| crystal | space group | system | method | remark | result |
|---|---|---|---|---|---|
| reaction H2O* → OH* + H* on Si-terminated CoSi2(111) precovered with 5.4 SiCl per nm² | - | 1.12 nm² of surface per periodic cell | RPBE//rev-vdW-DF2 | - | activation barrier from the adsorbed reactant 0.47 eV; reverse activation barrier from the separately adsorbed products 0.87 eV; energy of the transition state less that on the clean surface, both relative to the gas -0.01 eV |
| molybdenum | Im-3m | free-standing wire, 1.04 nm across and running along [110],, 24 atoms per unit cell, T = 300 K, transport along the wire axis | r2SCAN | not checked against measurements; magnetic here, unlike the bulk, perhaps spuriously | ballistic conductance (Fermi level shifted by -0.2 eV) 9.22 G₀; ballistic conductance (Fermi level shifted by -0.1 eV) 8.61 G₀; ballistic conductance (Fermi level shifted by +0.1 eV) 7.69 G₀; ballistic conductance (Fermi level shifted by +0.2 eV) 7.57 G₀ |
| the aqueous cleavage of the As-O bond of As(OH)2-OAs(OH)2 (a cluster model of the native oxide of a III-V compound of As) by HF with H3O⁺ | - | 3 further explicit waters, etchant at 1 mol/L, its parts already together, direct path with no adduct | B3LYP-D4/C-PCM | this method missed its lab check | Gibbs energy rise at 25 °C (between the two points that set ωB97M-V's barrier) 38.0 kJ/mol |
| cubic SiC (3C, F-43m) doped with 7.6×10²⁰ cm⁻³ Sb (1.56% of the Si sites) | - | periodic charge-neutral doping, pristine r2SCAN lattice constants, SOC not included | LAK on r2SCAN geometries | the same calculation in HSE06 missed its lab check | computed change in the band gap (undoped host with as many electrons in jellium) -0.025 eV; optical effective mass (undoped host with as many electrons in jellium) 0.350 m_e; unscreened plasma energy (undoped host with as many electrons in jellium) 1.72 eV |
| La,Ge-codoped polar orthorhombic (Pca2_1) Hf0.5Zr0.5O2 with La on 12.5% and Ge on 6.25% of the cation sites and compensating vacancies on 3.12% of the O sites | - | zero stress, one Hf13Zr13La4Ge2O62 special quasirandom structure (SQS) | HSE06 | not checked against measurements; the polar phase is strongly distorted | computed band gap (counting any defect levels) 5.38 eV |
| reaction FeBr2(CO)(g) → FeBr2(g) + CO(g) | - | - | B2GP-PLYP-D3(BJ)//ωB97X-D3(BJ) | not checked against measurements | bond dissociation energy at 0 K 0.53 eV |
| gas-phase reaction Rh(acac)(cod) → Rh(CH3)(cod) + CH3C(O)CHCO | - | acac: acetylacetonate, cod: 1,5-cyclooctadiene | ωB97M-V//PBE0-D3(BJ) | this method missed its lab check on main-group barriers; the saddle lies below the separated products; a bond opens before this saddle, over an unknown barrier | activation enthalpy at 298 K (one step) 185.6 kJ/mol |
| fully H-covered Si(111) surface (one terminal H per first-layer Si) | - | band of the rock of CH3 bonded to Si (mixed with the antisymmetric Si-C stretch of CH3 bonded to Si; the 3rd highest in wavenumber of 3 such; 3 modes per cell) at the reacting site after the step Si-H* + SiMe3(NMe2) → Si-SiMe3* + HNMe2, cell covering 1.2 square nanometres | PBEsol | not checked against measurements; the product may have lower forms; rough, from few k-points | infrared intensity (per cell, summed over both in-plane directions) 10 km/mol |
| N_O in amorphous In-Ga-Zn-O (In:Ga:Zn = 5:1:6) | - | O site, d(O–Zn) = 1.94, 1.97, 2.03 Å and d(O–In) = 2.10 Å in the defect-free cell | HSE06 (relaxed in HSE06) | a learned potential made the glass; not checked against measurements, and a related check on crystals missed; one site in one model | reaction energy of filling the O vacancy (negative if favourable) (from ½N2, charge 0 when empty and -1 when filled, Fermi level at the conduction band minimum) 1.15 eV; reaction energy of filling the O vacancy (negative if favourable) (from ½N2, charge +2 when empty and -1 when filled, Fermi level at the conduction band minimum) 1.71 eV |
| PMe3 adsorbed on α-cristobalite SiO2(101) with 4.9 single silanols per nm² | - | coverage 0.61 per nm², intact | r2SCAN+rVV10 | this method missed its lab check | adsorption energy (negative if bound) -0.69 eV |
| atomic H adsorbed on Ru(0001) precovered with 2.5 chd per nm² | - | 1.59 nm² cell, chd: 1,3-cyclohexadiene | rev-vdW-DF2 | - | shortest bond from adsorbate H to surface Ru 1.89 Å |
| TiO2/GeO2 superlattice (rutile phase, (100) stacking) | - | P2/m, 7:1 cation planes per period, zero-stress geometry, ideal rutile frame, monodomain, fixed strain, 0 K | PBEsol | the same calculation in r2SCAN+rVV10 missed its lab check; undoped rutile TiO2 comes out much too soft | mean static permittivity 316; static permittivity normal to the layers 97.5; static permittivity along a 97.6; static permittivity along b 147; static permittivity along c 700 |
| near-interfacial (V_O + 2 H) defect in the a-Al2O3/bixbyite In2O3(001) heterostructure | - | distance from interface 1 into the amorphous Al2O3: 1.9 Å | HSE06 | one site in one model; includes a wider rearrangement of the stack; a lower structure may be missing; the passivant doesn't stay bonded at the defect; not checked against measurements | binding energy (positive if bound) relative to 2 separate atoms of interstitial H 4.9 Å into the amorphous Al2O3 (Fermi level at the VBM of bixbyite In2O3) -0.51 eV; binding energy (positive if bound) relative to 2 separate atoms of interstitial H 4.9 Å into the amorphous Al2O3 (Fermi level at mid-gap of bixbyite In2O3) -0.51 eV; binding energy (positive if bound) relative to 2 separate atoms of interstitial H 4.9 Å into the amorphous Al2O3 (Fermi level at the CBM of bixbyite In2O3) -0.51 eV |
| reaction of HF with SiF3–OSi(OH)F2 (model compound for SiO2) that cleaves the Si–O linkage in aqueous solution | - | explicit solvation by 3 further H2O, 1 mol dm⁻³ etchant, by an associative mechanism | PBE0-D3(BJ)/SMD//B3LYP-D4 | this method missed its lab check; in ωB97M-V/SMD it lies below a neighboring minimum, so is no barrier from that side | Gibbs energy of the third transition state relative to the separated reactants (H transfer, 25 °C) 4.0 kJ/mol |
| In-Ga-O in the amorphous phase (In:Ga at. ratio 2:1) | - | Ga atom (bonded to 4 O; 2.80 Å from the defect) at interstitial H (charge -1; as a hydroxyl; nearest metals Ga at 2.4 Å, In at 2.6 Å, In at 2.6 Å, Ga at 2.8 Å and In at 2.9 Å) | r2SCAN | not checked against measurements; a learned potential made the glass; metals trap two of the electrons, and in HSE06 such forms are almost never as stable as charge +1; without the cell's charged background, about 0.2 eV higher per unit of positive charge; with the core hole its sign may differ | initial-state Ga 1s binding-energy shift (relative to its element's mean in the defect-free film) 0.36 eV; initial-state Ga 1s binding-energy shift (relative to the same atom without the defect) 0.12 eV |
| gas-phase reaction HfBr(OMe)3 → Hf(OMe)3 + Br | - | - | ωB97M-V//PBE0-D3(BJ) | not checked against measurements | bond dissociation enthalpy at 298 K 447.5 kJ/mol; Gibbs energy of reaction at 298 K and 1 bar 396 kJ/mol; Gibbs energy of reaction at 500 K and 1 bar 359 kJ/mol; Gibbs energy of reaction at 700 K and 1 bar 323 kJ/mol |
| N on O's site near the interface of amorphous SiO2 on amorphous InGaZnO4 (model 2) | - | 6.4 Å into the amorphous InGaZnO4 from interface 1 | TASK | one site in one model; a metastable level in HSE06; the glass itself may hold the carrier; a nearby site is lower; a lower state of another sort isn't counted; includes a wider rearrangement of the stack; the same calculation in HSE06 missed its lab check | transition level above valence band of amorphous InGaZnO4 (+2/+1) 0.69 eV; transition level above valence band of amorphous InGaZnO4 (+1/0) 0.25 eV |
| gaseous TiCl3(OSiMe3) | - | name: trichloro(trimethylsiloxo)titanium | ωB97X-D3(BJ) | - | zero-point energy 3.289 eV |
| glassy HfF4 | - | reaction Hf* + 4 F* + 2 C2H6(g) → Hf vacancy + HfF2(C2H5)2(g) + 2 HF(g) at a top Hf atom (originally bonded to 6 F), simulation cell with a 1.39 nm² cross-section parallel to the surface | RPBE//r2SCAN+rVV10 | r2SCAN+rVV10 missed its lab check on which materials etch; one site of one small amorphous model | overall reaction energy per atom removed 5.54 eV |
| near-interfacial V_O in an amorphous ZrO2/Al2O3 bilayer, both layers amorphous | - | 2.0 Å from interface 2 in a-Al2O3, coordinated by 3 Al and 1 Zr | HSE06 | one site in one model | net spin moment (charge state +2) 0.00 μB; shortest distance across the vacancy, Al-Zr (charge state +2) 3.15 Å |
| 2H-tungsten diselenide | P63/mmc | Ni_{i} defect, dopant-favourable growth limit, μ_Ni − μ_Ni(elemental) = 0 eV | r2SCAN+rVV10 with HSE06 band edges | a lower state may be missing; not checked against measurements | formation energy with Fermi level at valence band top (charge +1) 0.96 eV; formation energy with Fermi level at valence band top (charge 0) 1.14 eV; formation energy with Fermi level in mid gap 1.14 eV |
| Nb(110) with 7.3 F/nm² on the terrace | - | etch step *NbF2 + *F → NbF3(g) (the Nb is an adatom, and takes F from the terrace), simulation cell with a 1.23 nm² cross-section parallel to the surface | RPBE//r2SCAN+rVV10 | not checked against measurements; the open-shell product is less sure | overall barrier (largest rise from any state to a later one, desorption included) 2.38 eV |
| OH adlayer on Si-terminated TaSi2(10-12) | - | 1.53 nm² of surface per periodic cell | rev-vdW-DF2 | the surface itself rearranges | work function (3.9 per nm²) 4.11 eV; mean Bader charge per adsorbate (3.9 per nm²) -0.80 e; work function (5.9 per nm²) 4.06 eV; mean Bader charge per adsorbate (5.9 per nm²) -0.81 e; work function (7.9 per nm²) 3.79 eV; mean Bader charge per adsorbate (7.9 per nm²) -0.81 e |
| elementary step Ni(C2H5)Cl* + * → NiCl* + C2H5* on Ni(111) | - | - | harmonic transition-state theory on rev-vdW-DF2 | this method missed its lab check on barriers | log10 of the forward rate constant in s⁻¹ (200 °C) 7.0; log10 of the forward rate constant in s⁻¹ (300 °C) 8.0; log10 of the forward rate constant in s⁻¹ (400 °C) 8.7; log10 of the backward rate constant in s⁻¹ (300 °C, per site at unit coverages) 10.9 |
| CuAl | C2/m | Ru on Cu's site, the 4i Cu site whose nearest neighbor is Al at 2.38 Å, cell with β = 125° | RPBE | not checked against measurements | formation energy relative to that of Ru's most stable site (extreme Cu-rich limit, where a native defect costs no energy) 0.04 eV; formation energy relative to that of Ru's most stable site (extreme Al-rich limit, where a native defect costs no energy) 0.04 eV; formation energy relative to that of Ru's most stable site (chemical potentials midway between their two extremes) 0.04 eV |
| the reaction 2 RuCp2(g) + 3 SiH2I2(g) → Ru2Si3(s) + 10 C2H2(g) + 3 H2(g) + 3 I2(g) | - | - | ωB97M-V with measured sublimation enthalpies and rev-vdW-DF2's formation energy of the solid | this method missed its lab check | reaction enthalpy at 298 K 20.20 eV |
| substitutional nitrogen impurity (N_O) in low-density (4.75 g cm⁻³) amorphous InGaZnO4 | - | E_F at CBM, vs. ½N2 and ½O2, original O-site coordination: 1 Ga (1.81 Å) + 2 In (2.05, 2.21 Å) | HISS | a learned potential made the glass; not checked against measurements, and a related check on crystals missed; one site in one model; may include the glass's own relaxation | formation energy (charge +1) 6.70 eV; formation energy (charge -1) 3.59 eV |
| zincblende silicon carbide | - | Ag_{C} defect, charge state +3, free-carrier scattering neglected | HSE06 (partly with r2SCAN force constants) + T-matrix and Boltzmann transport | the same calculation in r2SCAN missed its lab check on dopants that give free carriers; the defect's scattering is probably a little low; rough, as it's largely extrapolated to long waves; from a small supercell, whose images affect the defect strongly | lattice thermal conductivity at 300 K (1e21 defects/cm³) 39.8 W/(m K) |
| pristine W(110) | - | ordered monolayer of the sulfonic acid C4H10O3S (R-SO3H → RSO3* + ½ H2, R = butyl), 4.72 molecules/nm², 1 per cell | rev-vdW-DF2 | - | number of gauche bonds in the tails 0 per cell; mean number of bonds to the surface 3 per molecule; mean bond length from the molecule's O to the surface's W 2.24 Å |
| (CH3)3CNH* → (CH3)3CN* + H* on the Mo/Si-terminated (110) surface of tetragonal MoSi2 | - | - | harmonic transition-state theory on r2SCAN+rVV10//rev-vdW-DF2 | the same calculation in rev-vdW-DF2 missed its lab check on barriers | log10 of the forward rate constant in s⁻¹ (200 °C) 7.6; log10 of the forward rate constant in s⁻¹ (300 °C) 8.6; log10 of the forward rate constant in s⁻¹ (400 °C) 9.3; log10 of the backward rate constant in s⁻¹ (300 °C, per site at unit coverages) 0.1 |
| wurtzite Zn0.67Mg0.33O with gallium substituted on 12.5% of cation sites and a compensating cation-vacancy concentration of 6.25% of cation sites | - | zero stress, one Zn23Mg16Ga6O48 special quasirandom structure (SQS) | PBEsol | the same calculation in r2SCAN+rVV10 missed its lab check | optical permittivity perpendicular to c 3.89; optical permittivity along c 3.97 |
| beta-silicon nitride | P63/m | Sn_{Si} defect, overall spin moment 0 μB when the defect charge is 0, 1 μB when it is -1 | r2SCAN | one charge is never the lowest (negative U); from an extrapolated curve; such values missed their lab check | relaxation energy (charge -1, from the geometry of charge 0) 1.43 eV; Huang Rhys factor (charge -1, from the geometry of charge 0) 52 |